Simulation summary

HSE06 with spin–orbit coupling predicts that In0.1875Al0.125Ga0.6875As0.75P0.25/Al0.8125Ga0.1875As0.8125P0.1875 on GaAs(001) has an electron barrier from the first layer into the second of 0.0459 eV, a hole barrier from the first layer into the second of 0.403 eV, a calculated first layer's gap of 1.50 eV and a calculated second layer's gap of 1.95 eV.
HSE06 with spin–orbit coupling predicts that the MgSe₀.₁₂₅S₀.₈₇₅/Zn₀.₅₆₂₅Cd₀.₁₂₅Mg₀.₃₁₂₅S₀.₈₁₂₅Se₀.₁₈₇₅ interface (substrate: GaAs(001)) has an electron barrier from the first layer into the second of -0.486 eV, a hole barrier from the first layer into the second of -0.695 eV, a calculated first layer's gap of 4.23 eV and a calculated second layer's gap of 3.05 eV.
HSE06 with spin–orbit coupling predicts that In0.5625Ga0.4375P/In0.4375Ga0.5625P on GaAs(110) has an electron barrier from the first layer into the second of 0.0551 eV, a hole barrier from the first layer into the second of 0.0359 eV, a calculated first layer's gap of 1.85 eV and a calculated second layer's gap of 1.94 eV.
a dielectric-dependent hybrid with spin–orbit coupling predicts that β-Al0.25Ga1.75O3/β-Ga2O3 on β-Al0.25Ga1.75O3(−201) has an electron barrier from the first layer into the second of -0.192 eV, a calculated first layer's gap of 5.31 eV and a calculated second layer's gap of 5.12 eV.
HSE06 with spin–orbit coupling gives the In₀.₁₈₇₅Al₀.₇₅Ga₀.₀₆₂₅As/Al₀.₉₃₇₅Ga₀.₀₆₂₅As₀.₈₁₂₅P₀.₁₈₇₅ interface (substrate: GaAs(001)) an electron barrier from the first layer into the second of -0.147 eV, a hole barrier from the first layer into the second of 0.263 eV, a calculated first layer's gap of 1.84 eV and a calculated second layer's gap of 1.96 eV.
HSE06 with spin–orbit coupling predicts that the In₀.₁₈₇₅Al₀.₇₅Ga₀.₀₆₂₅As/In₀.₁₂₅Ga₀.₈₇₅As₀.₈₁₂₅P₀.₁₈₇₅ interface (substrate: GaAs(001)) has an electron barrier from the first layer into the second of -0.236 eV, a hole barrier from the first layer into the second of -0.303 eV, a calculated first layer's gap of 1.84 eV and a calculated second layer's gap of 1.30 eV.
HSE06 with spin–orbit coupling gives the In₀.₅Al₀.₁₂₅Ga₀.₃₇₅Sb/InSb₀.₄₃₇₅As₀.₅₆₂₅ interface (substrate: In₀.₂₅Al₀.₇₅Sb(001)) (remark: a layer has next to no gap) an electron barrier from the first layer into the second of -0.635 eV, a hole barrier from the first layer into the second of 0.237 eV, a calculated first layer's gap of 0.428 eV and a calculated second layer's gap of 0.0302 eV.
a dielectric-dependent hybrid with spin–orbit coupling predicts that the Ag₀.₅K₀.₅NbO₃/SrTi₀.₅Sn₀.₅O₃ interface (substrate: KTa₀.₅Sb₀.₅O₃(001)) (remark: this method failed a lab check: barrier for electrons) has an electron barrier from the first layer into the second of 1.83 eV.
HSE06 with spin–orbit coupling gives the Ga0.6875Al0.3125Sb/Ga0.3125Al0.6875Sb interface (substrate: Ga0.3125Al0.6875Sb(001)) an electron barrier from the first layer into the second of 0.258 eV, a hole barrier from the first layer into the second of 0.190 eV, a calculated first layer's gap of 0.920 eV and a calculated second layer's gap of 1.37 eV.
HSE06 with spin–orbit coupling predicts that In0.9375Ga0.0625As0.9375Sb0.0625/In0.625Al0.1875Ga0.1875As0.75Sb0.25 on InAs(001) has an electron barrier from the first layer into the second of 0.360 eV, a hole barrier from the first layer into the second of -0.0799 eV, a calculated first layer's gap of 0.202 eV and a calculated second layer's gap of 0.481 eV.
HSE06 with spin–orbit coupling predicts that the MgTe/CdTe₀.₈₇₅Se₀.₁₂₅ interface (substrate: CdTe(110)) has an electron barrier from the first layer into the second of -1.14 eV, a hole barrier from the first layer into the second of -0.634 eV, a calculated first layer's gap of 2.89 eV and a calculated second layer's gap of 1.12 eV.
HSE06 with spin–orbit coupling gives the Ge/Ga₀.₄₃₇₅In₀.₅₆₂₅P interface (substrate: Ge(110)) (remark: this method failed a lab check: barrier for electrons) an electron barrier from the first layer into the second of 0.178 eV.
HSE06 with spin–orbit coupling predicts that CdS/Hg0.6875Cd0.3125S on ZnTe(001) has an electron barrier from the first layer into the second of -0.801 eV, a hole barrier from the first layer into the second of -0.438 eV, a calculated first layer's gap of 1.91 eV and a calculated second layer's gap of 0.674 eV.
HSE06 with spin–orbit coupling gives the Cd₀.₆₈₇₅Zn₀.₃₁₂₅Te/Cd₀.₅Zn₀.₅Te interface (substrate: Zn₀.₃₇₅Cd₀.₆₂₅Te(001)) an electron barrier from the first layer into the second of 0.113 eV, a hole barrier from the first layer into the second of -0.0108 eV, a calculated first layer's gap of 1.40 eV and a calculated second layer's gap of 1.50 eV.
HSE06 with spin–orbit coupling gives the CdS/Cd₀.₃₁₂₅Hg₀.₆₈₇₅S interface (substrate: CdS(001)) an electron barrier from the first layer into the second of -0.806 eV, a hole barrier from the first layer into the second of -0.495 eV, a calculated first layer's gap of 2.11 eV and a calculated second layer's gap of 0.808 eV.
a dielectric-dependent hybrid with spin–orbit coupling predicts that the SrZrO₃/PbHfO₃ interface (substrate: CaZrO₃(001)) (remark: this method failed a lab check: barrier for electrons) has an electron barrier from the first layer into the second of -1.54 eV.